{"formula": "In₂AcRbBr₆", "sg": "R3", "case": "thallium dopant on an indium site (Tl_In) (site 1 of 2), site fraction 1/6", "xc": "B3PW91", "calculated max. energy gap near EF [eV]": 4.489, "calculated energy gap between occupied and unoccupied states [eV]": 4.489}
{"formula": "Ag₅PtNi₃", "sg": "Imm2", "xc": "SevenNet-l3i5 (machine-learned potential)", "GH [GPa]": 32.77, "Young's modulus (Voigt–Reuss–Hill average) [GPa]": 90.32, "highest phonon frequency at q = 0 for the cell used in the calculation [cm^-1]": 208.9, "enthalpy of mixing ΔH_mix from the I4/mmm end members Ni₄Ag₅ and Pt₄Ag₅ [meV per atom]": -6.858, "Poisson's ratio from the Hill-averaged bulk and shear moduli": 0.378, "polycrystalline P-wave velocity [km s⁻¹]": 3.929}
{"formula": "ordered Hf₀.₇₅Zr₀.₂₅S₂", "case": "tellurium dopant on a sulfur site (Te_S) (next to 2 Hf and 1 Zr) in a sheet, site fraction 1/24", "xc": "DFT-r2SCAN", "electron affinity [eV]": 5.1}
{"formula": "CoTeBr", "sg": "C2/m", "xc": "r²SCAN+rVV10", "avg. interlayer spacing [Å]": 6.010}
{"formula": "RuTiPb₂O₆", "sg": "Pm", "xc": "r²SCAN+D3(BJ)", "remark": "doubtful: the gap is so narrow that the bands may be inverted", "orientationally averaged effective hole mass (harmonic average) [m_e]": 1.985}
{"formula": "zinc telluride (ZnTe)", "sg": "P6₄22", "case": "(112̄0) slab, thickness t = 11.4 Å", "xc": "DFT-r2SCAN", "γ_surf [J m-2]": 0.4, "experiment": "ZnTe (F-43m): surface energy = 0.56 J/m² ((110) face, fracture energy, fracture experiments)"}
{"formula": "PtCo₈", "sg": "I4/mmm", "case": "neutral cobalt vacancy (V_Co) (next to 11 Co and 1 Pt), 27-site supercell", "xc": "DFT-r2SCAN", "average outward relaxation of the first-neighbor shell around the defect [Å]": -0.003, "greatest distance moved by any host atom [Å]": 0.089}
{"formula": "rhombohedral graphite (carbon)", "case": "substitutional selenium atom (Se_C), site fraction 1/50", "xc": "DFT-HSE06", "calculated max. energy gap near EF [eV]": 0.559, "calculated energy gap between occupied and unoccupied states [eV]": 0.559, "experiment": "undoped C (diamond, Fd-3m): band gap = 5.5 eV (298 K)"}
{"formula": "Li2MgZnN2", "sg": "R3m", "case": "(11-20) surface, 8.7 Å film", "xc": "DFT-HSE06", "γ_surf [J m-2]": 1.3}
{"formula": "CoVS3", "sg": "P21/m", "case": "neutral V-on-Co antisite, 30-atom cell, from the pure elements", "xc": "rVV10", "ΔEf [eV]": -0.9}
{"formula": "HfTi₂BaO₆", "sg": "Pmn2₁", "xc": "LDA+U", "maximum local spin moment [μ_B]": 0.873}
{"formula": "Ni₂PTe₂", "sg": "P6₃/mmc", "case": "atomically thin sheet, 1 ML", "xc": "rVV10", "calculated band gap [eV]": 0.0}
{"formula": "Sn₂OFBr(110) surface", "sg": "Cmme", "case": "thickness t = 7.7 Å", "xc": "SevenNet-l3i5 (machine-learned potential)", "γ_surf [J m-2]": 0.1}
{"formula": "TlSe-type In₀.₅Ga₀.₅Se(100) surface", "case": "thickness t = 8.1 Å", "xc": "DFT-PBEsol", "γ_surf [J m-2]": 0.1}
{"formula": "Bi₂Ge₃O₉", "sg": "P6₃/m", "case": "strontium dopant on a bismuth site (Sr_Bi), site fraction 1/4", "xc": "DFT-r2SCAN", "lattice constant a [Å]": 6.921, "cell length c [Å]": 10.16, "mean distance between the dopant and its 3 nearest neighbours [Å]": 2.511, "change in average atomic volume [%]": 0.403}
{"formula": "MnLaGe", "sg": "P4/nmm", "case": "neutral germanium vacancy (V_Ge), 24-site supercell", "xc": "HSEsol", "net spin magnetization integrated over the cell [μ_B]": 28.59, "maximum local spin moment [μ_B]": 3.957}